Computed values

| Crystal | Case | Theory | Remark | Result |
|---|---|---|---|---|
| slab model of the orthorhombic Pca21 HfO₂ (011) surface (free-standing, 8 cation layers) | polar along c, each face carrying 1 H₂O per 37 Å² cell, with 1 H⁺ fewer on the positive face and 1 more on the negative face | LDA on r²SCAN+rVV10 geometries | not checked against measurements; the bare film is only metastable | ΔE_ads per cell for H₂O on the clean film (negative for exothermic adsorption) -5.125 eV |
| slab model of the orthorhombic Pca21 ZrO₂ (101) surface (free-standing, 8 cation layers) | polarization along c, 1 F⁻ adsorbed on the positive surface and 1 O replaced by F on the negative surface per 37 Å² cell | HSE06 on r²SCAN+rVV10 geometries | not checked against measurements; the bare film is only metastable | total-energy change from the pristine slab per charge pair introduced at the surfaces, with HF as reactant and H₂O as product (negative = exothermic) -3.957 eV; ionisation energy change ΔIE from the bare film (bulk band-edge reference, two-face average) 0.45 eV |
| slab model of the orthorhombic Pca21 Hf₀.₅Zr₀.₅O₂ (101) surface (free-standing, 8 cation layers) | polar axis along c, alternating Hf and Zr planes, 3 H₂O adsorbed on each surface and 1 H⁺ transferred from the positive to the negative surface per 37 Å² cell | PBEsol on r²SCAN+rVV10 geometries | not checked against measurements; the bare film is only metastable | ΔE_ads per cell for H₂O on the clean film (negative for exothermic adsorption) -9.306 eV |